Calculated properties

crystal, symmetry, functional, result
BSe, "R3m, No. 160", "the study of doping limits (r²SCAN+rVV10, against HSE06's band edges)", "n-type pinning energy below the CBM -0.25 eV; max(n-type doping limit below CBM, p-type doping limit above VBM) -0.25 eV"
SmScSeS2, "Pna21, No. 33", "the study of doping limits (r²SCAN, against HSE06's band edges)", n-type pinning energy below the CBM 0.27 eV
monoclinic InGaO3, -, "the study of doping limits (r²SCAN, against HSE06's band edges)", n-type pinning energy below the CBM -1.80 eV; p-type dopability limit above the valence band edge 0.82 eV
magnesium indium iodide (MgInI3), "Pnma, No. 62", "the study of doping limits (r²SCAN, against HSE06's band edges)", n-type pinning energy below the CBM 1.08 eV
Zn2OSe, "I-42d, No. 122", "the study of doping limits (r²SCAN, against HSE06's band edges)", n-type pinning energy below the CBM -1.04 eV; p-type dopability limit above the valence band edge 0.03 eV; minimum of the electron and hole doping limits -1.04 eV
Ba2ScInTeSe4, "Cmc21, No. 36", "the study of doping limits (r²SCAN+rVV10, against HSE06's band edges)", n-type pinning energy below the CBM 0.10 eV
C, Fd-3m, "the study of doping limits (r²SCAN, against HSE06's band edges)", n-type pinning energy below the CBM -1.04 eV; p-type dopability limit above the valence band edge -2.45 eV
InVO4, Cmcm, "the study of doping limits (r²SCAN, against HSE06's band edges)", n-type pinning energy below the CBM 0.11 eV; p-type dopability limit above the valence band edge 1.45 eV